PBEsol+D3 gives ordered Mg0.75Zn0.25Se (P-43m) an electron band mass of 0.17 mₑ.

HSE06 gives YBiO4 (C2/c) an electron band mass of 0.39 mₑ.

r²SCAN predicts that ordered NaCuBr0.5Cl0.5I (P3m1) (2 + 2 superlattice) has an electron band mass of 0.29 mₑ.

r²SCAN gives ordered CuAl0.5Ga0.5Te2 (I-4) (1 + 1 superlattice) an electron band mass of 0.23 mₑ.

r²SCAN gives ordered Sn0.125Ge0.125Si0.75 (P2221) (2 + 2 superlattice) an electron band mass of 0.29 mₑ.

r2SCAN+rVV10 predicts that ordered SnSe0.5S0.5 (P-1) (4 + 4 superlattice) has an electron band mass of 0.20 mₑ.

LDA gives Ba2HFI2 (P21/m) (2 + 2 superlattice) an electron band mass of 0.48 mₑ.

r²SCAN predicts that LiHg2InSe2S2 (C2) (1 + 1 superlattice) has an electron band mass of 0.14 mₑ.

r²SCAN gives Ti2Ru3Sb2 (R3m) an electron band mass of 0.69 mₑ.

HSE06 gives SrMgPH (P-6m2) (remark: doubtful: the cell's symmetry or starting geometry may have kept it from a lower structure) an electron band mass of 0.33 mₑ.

PBEsol gives NaLiPbGeBr6 (R3) (remark: doubtful) an electron band mass of 0.64 mₑ.

PBEsol predicts that ordered Na0.5Li0.5TaO3 (R3) (1 + 1 superlattice) has an electron band mass of 0.88 mₑ.

r²SCAN gives BaMgO4 (C2) an electron band mass of 1.23 mₑ.

mBJ gives CdSiAsP (I212121) (1 + 1 superlattice) an electron band mass of 0.33 mₑ.

LDA gives ordered Cs0.5Rb0.5HTe (Pm) (1 + 1 superlattice) an electron band mass of 0.30 mₑ.

PBEsol predicts that ordered CdS0.5Se0.25Te0.25 (I-4) has an electron band mass of 0.07 mₑ.